{"formula": "(101) surface of α-cristobalite SiO2 with 4.9 single Si-OH groups per nm²", "case": "reaction OH* + BuSH → SBu* + H2O (BuSH = butanethiol), 1.63 nm² slab cell, gas phase at 10 Pa", "xc": "transition-state theory on ωB97M-V//r²SCAN+rVV10", "remark": "r2SCAN+rVV10 missed its lab check on sticking probabilities", "log10 of the site-normalized net reaction rate in s⁻¹ at 150 °C, with competing channels neglected": -13.7, "log10 of the site-normalized net reaction rate in s⁻¹ at 250 °C, with competing channels neglected": -11.4, "log10 of the site-normalized net reaction rate in s⁻¹ at 350 °C, with competing channels neglected": -9.8, "log10 of the site-normalized net reaction rate in s⁻¹ at 450 °C, with competing channels neglected": -8.7}
{"formula": "amorphous Si3N4 film surface with NH2 and NH site densities of 4.3 and 4.3 nm⁻², respectively", "case": "reaction Mo(CO)6 → MoC6O6(NH2)* (in which the surface's Si-N bond parts, with what it took from the surface in brackets) at a full inhibitor layer of acetylacetone (enol) (bound by Hacac + NH2* → C5H7O2* + NH3; 3.4 per nm²), 1.16 nm² slab cell, gas phase at 10 Pa", "xc": "transition-state theory on HSE06-D3(BJ)//r²SCAN+rVV10", "remark": "not checked against measurements; from a constrained structure, not a true saddle; its edge-sharing tetrahedra may be unusually reactive; one patch of a glass that a learned potential made; the final products' energy is unknown; the slab has a lower form; with estimated vibrations", "log10 of the site-normalized net reaction rate in s⁻¹ at 150 °C, with competing channels neglected": -48.4, "log10 of the site-normalized net reaction rate in s⁻¹ at 250 °C, with competing channels neglected": -39.2, "log10 of the site-normalized net reaction rate in s⁻¹ at 350 °C, with competing channels neglected": -32.9}
{"formula": "bare Ru(0001) surface", "case": "reaction Hf(NMe2)4 → Hf(NMe2)3* + NMe2* (Hf(NMe2)4 = tetrakis(dimethylamido)hafnium) at a full inhibitor layer of CF3COOH (bound by CF3COOH → C2O2F3* + ½ H2; 6.3 per nm²), 1.57 nm² slab cell, gas phase at 10 Pa", "xc": "transition-state theory on r²SCAN+rVV10", "remark": "not checked against measurements; from a constrained structure, not a true saddle; the adsorbed precursor is ionized, so this holds only at about one per cell; the final products' energy is unknown; the inhibitors move aside, over an unknown barrier; with estimated vibrations", "log10 of the site-normalized net reaction rate in s⁻¹ at 150 °C, with competing channels neglected": -64.6, "log10 of the site-normalized net reaction rate in s⁻¹ at 250 °C, with competing channels neglected": -53.5, "log10 of the site-normalized net reaction rate in s⁻¹ at 350 °C, with competing channels neglected": -46.0}